Simulation summary

A neutral vacancy on the K sublattice (V(K)) in rhombohedral KBi₂SbO₆ in No. 146 (40-atom supercell, referenced to the pure elements) was studied in HSE06 (remark: doubtful: it includes the strain energy of another functional's geometry), where its E_form equals 3.07 eV.
Within SevenNet-l3i5 (machine-learned potential), a neutral N interstitial (Nᵢ) in tI32-BaGe₃ (32-atom supercell, referenced to the pure elements) is found to have an E_form of 0.10 eV.
Within optPBE-vdW, a neutral vacancy on the Zn sublattice (V(Zn)) (9-fold site) in monoclinic MgScZn₃ in No. 11 (40-atom supercell, referenced to the pure elements) (remark: doubtful: it includes the strain energy of another functional's geometry) is found to have an E_form of 1.05 eV.
Within HSE06, a neutral vacancy on the C sublattice (V(C)) in hexagonal Mn₂AuC in No. 194 (32-atom supercell, referenced to the pure elements) (remark: doubtful: it includes the strain energy of another functional's geometry) is found to have an E_form of -0.80 eV.
Within r2SCAN+rVV10, a neutral native Fe interstitial (Feᵢ) in orthorhombic CaFeOSe in No. 62 (32-atom supercell, referenced to the pure elements) (remark: doubtful: it includes the strain energy of another functional's geometry) is found to have an E_form of 3.46 eV.
Within r2SCAN+rVV10, a neutral vacancy on the Ru sublattice (V(Ru)) (site 1 of 2) in tetragonal Ti₅Ru₄Ga in No. 123 (40-atom supercell, referenced to the pure elements) (remark: doubtful) is found to have an E_form of 2.83 eV.
Neutral antisite Ge on the Si sublattice (Ge(Si)) in orthorhombic HfGeSiN₄ in No. 24 (28-atom supercell, referenced to the pure elements) was studied in PET-OMat-S (machine-learned potential), where its E_form equals 2.56 eV.
A neutral vacancy on the vanadium sublattice (v(V)) in cubic V₆PtGa in No. 200 (32-atom supercell, referenced to the pure elements) was studied in PET-OMAD-S (machine-learned potential), where its E_form equals 2.40 eV.
Within LDA, a neutral V-on-Al antisite in VMoMnFeAl in R3m (35-atom cell, from the pure elements) (remark: doubtful: it includes the strain energy of another functional's geometry) is found to have an E_form of 1.10 eV.
A neutral Si vacancy (site 8 of 15) in SnSi15 in P3m1 (64-atom cell, Sn-rich) was studied in PBEsol (remark: doubtful: the cells may differ in a second way, such as a distortion that only some of them made, so their differences needn't come from the stated change), where its E_form equals 3.16 eV.
A neutral vacancy on the vanadium sublattice (v(V)) in hexagonal V₂ZnN in No. 194 (32-atom supercell, referenced to the pure elements) was studied in HSE06 (remark: doubtful: it includes the strain energy of another functional's geometry), where its E_form equals 2.11 eV.
A neutral vacancy on the Se sublattice (V(Se)) (site 3 of 6) in triclinic In₇GaSe₆S₂ in No. 1 (32-atom supercell, referenced to the pure elements) was studied in r2SCAN+rVV10, where its E_form equals 2.50 eV.
Neutral antisite Au on the Zn sublattice (Au(Zn)) (11-fold site) in hexagonal Au₂Zn₃Sn₂ in No. 194 (42-atom supercell, referenced to the pure elements) was studied in r2SCAN, where its E_form equals -0.50 eV.
A neutral native Ru interstitial (Ruᵢ) in tetragonal Ca₂RuRh₃Si₄ in No. 115 (30-atom supercell, referenced to the pure elements) was studied in OFR2 (remark: doubtful: it includes the strain energy of another functional's geometry), where its E_form equals 1.79 eV.
A neutral vacancy on the C sublattice (V(C)) in hexagonal Hf₄GaC₂Se in No. 187 (32-atom supercell, referenced to the pure elements) was studied in HSE06 (remark: doubtful: it includes the strain energy of another functional's geometry), where its E_form equals 3.59 eV.
Within AM05, a neutral vacancy on the Mg sublattice (V(Mg)) (next to 10 Mg and 2 Nb) in hexagonal Mg₁₄NbCu in No. 187 (48-atom supercell, referenced to the pure elements) (remark: doubtful: it includes the strain energy of another functional's geometry) is found to have an E_form of 1.67 eV.
A neutral Sn-on-Pb antisite (next to 6 S) in Pb4SnS4Se in C2/m (30-atom cell, from the pure elements) was studied in MACE-MPA-0 (machine-learned potential), where its E_form equals 0.29 eV.
Within HSE06, a neutral vacancy on the Sb sublattice (V(Sb)) in orthorhombic Sc₅Si₂Sb in No. 69 (32-atom supercell, referenced to the pure elements) (remark: doubtful: it includes the strain energy of another functional's geometry) is found to have an E_form of 4.50 eV.
A neutral Sr vacancy in SrMg2Rh2 in P4/mbm (30-atom cell, from the pure elements) was studied in SevenNet-l3i5 (machine-learned potential), where its E_form equals 0.33 eV.
Within rev-vdW-DF2, a neutral vacancy on the Pd sublattice (V(Pd)) (next to 4 Nb and 8 Pd) in tetragonal NbPd₆Cu in No. 123 (32-atom supercell, referenced to the pure elements) (remark: doubtful: it includes the strain energy of another functional's geometry) is found to have an E_form of 1.71 eV.
A neutral vacancy on the Se sublattice (V(Se)) in tetragonal Cd₄S₃Se in No. 115 (32-atom supercell, referenced to the pure elements) was studied in r2SCAN, where its E_form equals 3.07 eV.
A neutral vacancy on the Ti sublattice (v(Ti)) (site 4 of 4) in triclinic ZrTi₄VN₆ in No. 1 (36-atom supercell, referenced to the pure elements) was studied in PBEsol, where its E_form equals 2.93 eV.
Within r2SCAN+SOC, a neutral H interstitial (Hᵢ) in orthorhombic TiTaAl₄ in No. 63 (36-atom supercell, referenced to the pure elements) is found to have an E_form of 0.55 eV.
A neutral vacancy on the Te sublattice (V(Te)) (next to 3 Cd and 1 Hg) in rhombohedral CdHgSTe in No. 160 (32-atom supercell, referenced to the pure elements) was studied in PBEsol, where its E_form equals 1.41 eV.